We ran HISS on a La-for-Zr substitution (LaZr) in zircon (ZrSiO4) (total spin moment of 2 μB in the +1 charge state and 1 μB in the 0 charge state) and found that its mass-weighted displacement ΔQ between the charge states (+1/0) is 2.41 amu^½ Å and its largest displacement of an atom between the charge states (+1/0) is 0.18 Å.